| formula | system | method | remark | result |
|---|---|---|---|---|
| Ge at the [1-100](11-23) STGB in hcp Ru (tilt axis [1-100], boundary plane (11-23)) | one solute atom per 0.83 nm² | DFT-PBEsol | only its sign in r2SCAN was checked against measurements | Rice-Wang change in the work of separation per solute atom (negative if embrittling) (solute at its most stable site on either fracture surface) -1.43 eV |
| Mn segregated to the coincidence interface between Mo(110) and TiN(001) | one solute atom per 0.84 nm², matched at 12:10 surface cells, rotated by 26.2°, TiN strained by -1.9% and -4.1% | DFT-PBEsol | the same calculation in r2SCAN missed its lab check; an idealized interface, with no sites tried inside the TiN; the fracture surfaces are metastable | Rice-Wang change in the work of separation per solute atom (negative if embrittling) (solute on the TiN fracture surface) 2.86 eV |
| Hf at the Σ9 (221)[1-10] symmetric tilt grain boundary in fcc Cu | one solute atom per 0.77 nm² | RPBE | only its sign in r2SCAN was checked against measurements | Rice-Wang change in the work of separation per solute atom (negative if embrittling) (solute left where the cleavage finds it) 0.72 eV |